DFT results

At the DFT-r2SCAN level, Σ3 (112)[1$\bar{1}$0] symmetric tilt grain boundary of CsCl-structured NiAl with substitutional Mg on Ni sites (2.49 solute atoms/nm²) shows a closest Mg-Ni approach of 2.46 Å, a closest Mg-Al approach of 2.57 Å, a Q$_{Bader}$ of solute Mg of 1.56 e and a normal expansion relative to the clean grain boundary of 0.13 Å.